Calculated properties

According to r²SCAN with HSE06 band edges, an oxygen vacancy in Sr<sub>2</sub>RhSbO<sub>6</sub> (space group P2<sub>1</sub>/c) (crystallographic site 4e, x/a = 0.25, y/b = 0.72, z/c = 0.46) (remark: further charges may be stable) has a transition level above valence band (0/-1) of 1.72 eV and a transition level below conduction band (0/-1) of 0.31 eV. At the r²SCAN+rVV10 with HSE06 band edges level, a selenium antisite on the antimony site in Ga<sub>4</sub>SnSb<sub>2</sub>Se (space group I-42m) (growth conditions giving the lowest defect formation energy) shows a formation energy with Fermi level in mid gap of 0.50 eV. According to PBE0, the gallium-niobium pair (Ga<sub>Zr</sub>–Nb<sub>Zr</sub>) in baddeleyite (ZrO<sub>2</sub>) has a transition level above valence band (+1/0) of 0.94 eV, a transition level above valence band (0/-1) of 4.46 eV and a transition level above valence band (-1/-2) of 5.00 eV. At the r2SCAN level, a neutral ruthenium vacancy in Ru<sub>3</sub>Sn<sub>7</sub> intermetallic (space group Im-3m) (Ru-rich chemical potentials) shows a formation energy of 1.2 eV.